Computed values

CsKAgSb [P21/m, #11], neutral Ag on the K site, simulation box of 32 atoms; CAM-B3LYP; computed maximum gap around the Fermi energy: 3.849 eV; computed HOMO-LUMO gap: 3.849 eV
Ge3Bi11SeTe21 [P31m]; HSE06 (remark: doubtful); computed maximum gap around the Fermi energy: 0.334 eV
Cs2PdH2 [I4/mmm, #139]; B3LYP; computed maximum gap around the Fermi energy: 2.440 eV; computed HOMO-LUMO gap: 2.440 eV
GeSi7 [Pmm2]; HSE06; computed maximum gap around the Fermi energy: 0.823 eV; computed HOMO-LUMO gap: 0.823 eV
K2HZnSbS4 [P-1, #2], Sr replacing K (9-fold site), 1 of 8 replaced; BEEF-vdW; computed maximum gap around the Fermi energy: 1.877 eV; computed HOMO-LUMO gap: 0.000 eV
Cd2ZnS2Se [Cm, #8], neutral Se vacancy (site 1 of 2), simulation box of 24 atoms; r2SCAN; computed maximum gap around the Fermi energy: 1.445 eV; computed HOMO-LUMO gap: 1.445 eV
BeInAlSe4 [I-4, #82]; evGW0@PBEsol; computed maximum gap around the Fermi energy: 2.700 eV; computed HOMO-LUMO gap: 2.700 eV
Ag2CdSnS2Se2 [Fmm2]; SG4 (remark: doubtful); computed maximum gap around the Fermi energy: 0.232 eV
InGa3Al2As6 [C2], Tl substituting for Ga (site 1 of 2), 1 in 12; r2SCAN+D3(BJ); computed maximum gap around the Fermi energy: 1.244 eV; computed HOMO-LUMO gap: 1.244 eV
K2HTiF7 [P21/m, #11], Bi replacing Ti, 1 of 4 replaced; RS-DDH (remark: doubtful); computed maximum gap around the Fermi energy: 4.260 eV
LiNbO3-type ZnSnO3 [R3c, #161]; PBE0; computed maximum gap around the Fermi energy: 3.922 eV; computed HOMO-LUMO gap: 3.922 eV [experiment: band gap 3.4 eV]
BaCaPb [Pnma, #62]; HSE06; computed maximum gap around the Fermi energy: 0.736 eV; computed HOMO-LUMO gap: 0.736 eV